Computed values

## InGaZnO4 in the amorphous state, In atom (bonded to 5 O and 1 H; to 5 O without the defect; 2.17 Å from the defect) at interstitial H (charge -1; as H on metal; nearest metals In at 1.8 Å, In at 2.2 Å, Zn at 2.4 Å, Ga at 3.1 Å and Ga at 3.3 Å)
r²SCAN results
remark: such values missed their lab check, which had only other elements; a learned potential made the glass; usually not the lowest form at this charge; includes a lasting rearrangement of the glass
quadrupole coupling C_Q of ¹¹⁵In: 218 MHz
field-gradient asymmetry η: 0.35

## amorphous In-Ga mixed oxide with a molar In-to-Ga ratio of 1:1, In atom (bonded to 5 O; 3.55 Å from the defect) at an O vacancy (charge +2; the missing O was bonded to 3 Ga; nearest metals Ga at 2.0 Å, Ga at 2.2 Å, Ga at 2.3 Å, Ga at 3.2 Å and In at 3.5 Å)
HSE06 on r²SCAN geometries results
remark: such values missed their lab check, which had only other elements; a learned potential made the glass
quadrupole coupling C_Q of ¹¹⁵In: 265 MHz

## amorphous In-Zn mixed oxide with a molar In-to-Zn ratio of 5:1, In atom (bonded to 5 O; to 6 O without the defect; 1.88 Å from the defect) at an O vacancy (charge 0; the missing O was bonded to 3 In; nearest metals In at 1.8 Å, In at 1.9 Å, In at 2.2 Å, Zn at 3.4 Å and Zn at 3.5 Å)
r²SCAN results
remark: such values missed their lab check, which had only other elements; a learned potential made the glass; it may ionize in a larger cell; includes a lasting rearrangement of the glass
quadrupole coupling C_Q of ¹¹⁵In: -118 MHz
field-gradient asymmetry η: 0.44

## amorphous In-Ga mixed oxide with a molar In-to-Ga ratio of 3:1, In atom (bonded to 5 O and 1 H; to 6 O without the defect; 2.30 Å from the defect) at interstitial H (charge -1; as H on metal; nearest metals In at 1.8 Å, In at 2.1 Å, In at 2.3 Å, In at 2.8 Å and In at 3.5 Å)
HSE06 on r²SCAN geometries results
remark: such values missed their lab check, which had only other elements; a learned potential made the glass; usually not the lowest form at this charge
quadrupole coupling C_Q of ¹¹⁵In: 173 MHz

## a-In–Ga–Zn–O with cation ratio In:Ga:Zn = 2:3:1, In atom (bonded to 6 O; 2.86 Å from the defect) at interstitial H (charge -1; as a hydroxyl; nearest metals Ga at 2.3 Å, Ga at 2.3 Å, Ga at 2.7 Å, In at 2.8 Å and In at 2.9 Å)
HSE06 on r²SCAN geometries results
remark: such values missed their lab check, which had only other elements; a learned potential made the glass; metals trap two of the electrons, and in HSE06 such forms are almost never as stable as charge +1
quadrupole coupling C_Q of ¹¹⁵In: -167 MHz

## a-In–Ga–Zn–O with cation ratio In:Ga:Zn = 3:2:1, In atom (bonded to 5 O; 3.27 Å from the defect) at an O vacancy (charge +2; the missing O was bonded to 1 In, 2 Ga and 1 Zn; nearest metals In at 2.3 Å, Zn at 2.4 Å, Ga at 2.6 Å, Ga at 2.7 Å and Ga at 3.1 Å)
HSE06 on r²SCAN geometries results
remark: such values missed their lab check, which had only other elements; a learned potential made the glass
quadrupole coupling C_Q of ¹¹⁵In: 302 MHz

## a-In–Ga–Zn–O with cation ratio In:Ga:Zn = 1:4:1, In atom (with a share of the trapped electrons; neighbours O at 2.14, 2.23, 2.42 and 2.47 Å; nearest metal Zn at 2.71 Å; 4.24 Å from the defect) at interstitial H (charge -1; as a hydroxyl; nearest metals Ga at 2.4 Å, Zn at 2.5 Å, Ga at 2.8 Å, In at 2.8 Å and Zn at 3.0 Å)
r²SCAN results
remark: such values missed their lab check, which had only other elements; a learned potential made the glass; metals trap two of the electrons, and in HSE06 such forms are almost never as stable as charge +1
quadrupole coupling C_Q of ¹¹⁵In: -354 MHz
field-gradient asymmetry η: 0.39

## amorphous In-Zn mixed oxide with a molar In-to-Zn ratio of 2:1, In atom (bonded to 5 O; 3.27 Å from the defect) at an O vacancy with one H 2.8 Å away (charge -1; as H on metal; the missing O was bonded to 3 In; the metals nearest to the vacant site are In at 1.4 Å, Zn at 2.0 Å, Zn at 2.4 Å, In at 2.5 Å and Zn at 3.2 Å)
r²SCAN results
remark: such values missed their lab check, which had only other elements; a learned potential made the glass; the structure isn't a minimum in HSE06; it may ionize in a larger cell; metals trap two of the electrons, and in HSE06 such forms are almost never as stable as charge +1; the sign means little, as η is near 1
quadrupole coupling C_Q of ¹¹⁵In: 185 MHz
field-gradient asymmetry η: 1